We ran RPBE//rev-vdW-DF2 on the reaction HCl* → Cl* + H* on Al-terminated Al3Ti(110) (remark: not checked against measurements) and found that its reaction energy for separately adsorbed reactants and products is -1.08 eV. When the reaction Mo(PhEt)2 → Mo(PhEt)* + PhEt (Mo(PhEt)2 = bis(ethylbenzene)molybdenum) on AlN(0001), with NH2 on three in four of the top Al atoms and NH3 on the rest (1.00 nm² cell) is calculated with optB88-vdW//r2SCAN+rVV10 (remark: not checked against measurements; a structure isn't fully relaxed; the polar slab has an unscreened field), the net reaction energy with reactants and products at infinite separation is 0.84 eV.